First-principles data

[PET-MAD scaled to r²SCAN, in a cluster expansion on structures that the potential relaxed and DFT didn't] RhTiSbO6 (P4_2nm, no. 102), pair: Sb Ti: order–disorder transition temperature from an MLIP-based cluster expansion scaled to DFT = 370 K, temperature of complete disorder from a cluster expansion fitted to a machine-learned potential and scaled to DFT = 380 K, fractional antisite occupancy at 1000 K from a cluster expansion fitted to a machine-learning interatomic potential and scaled to DFT = 50 %, E_ord (MLIP-CE, scaled to DFT) = 6 meV/atom